With DFT-PBEsol, we obtain for defect chalcopyrite zinc aluminum telluride a Debye temperature (elastic) of 217.9 K. With DFT-PBEsol, we obtain for NaReCl6 (space group R-3) a Debye temperature (elastic) of 104.7 K. With DFT-r2SCAN, we obtain for Y2La2ON3 (space group Pm) a Debye temperature (elastic) of 481.4 K. With DFT-PBEsol, we obtain for Ca2Zn2O2SeTe (space group P3m1, no. 156) a Debye temperature (elastic) of 303.5 K. With PET-OMat-S (machine-learned potential), we obtain for Rb4Au2HCl (space group P2/m) a Debye temperature (elastic) of 115.2 K. With DFT-PBEsol, we obtain for Cd5S2Se2Te (space group I-4m2) a Debye temperature (elastic) of 187.9 K. Calculations on In3PSb2 (space group Imm2, no. 44) with DFT (LDA) yield a Debye temperature (elastic) of 225.7 K. With PET-OMat-S (machine-learned potential), we obtain for Ga4AlInN4SbP (space group Cm, no. 8) a Debye temperature (elastic) of 426.5 K. Calculations on MgZr2N (space group R3m, no. 160) with DFT-PBEsol yield a Debye temperature (elastic) of 402.6 K. With DFT-r2SCAN, we obtain for MnHgSeTe (space group Cm, no. 8) a Debye temperature (elastic) of 155.1 K. With DFT-PBEsol, we obtain for VB3 (space group C2/m, no. 12) a Debye temperature (elastic) of 1231 K. Calculations on MgYInCu (space group F-43m) with DFT-PBEsol yield a Debye temperature (elastic) of 265.2 K.